Calculated properties

[HSE06] orthorhombic scandium molybdate (Sc2Mo3O12) [Pbcn, #60], (100) surface, top layer O, then O and MoO, from the bulk band edges: ionization potential = 9.34 eV